DFT results

r2SCAN with semicore states gives an O atom (bonded to 1 In, 1 Ga and 1 Zn at 1.83 to 2.16 Å) in a-InGaZnO4 cooled at a rate of 270 × 10¹² K/s (defect-free quenched configuration #4) (remark: such values missed their lab check; a learned potential made the glass; the sign means little, as η is near 1) a ¹⁷O NMR quadrupolar coupling parameter C_Q of -4.61 MHz.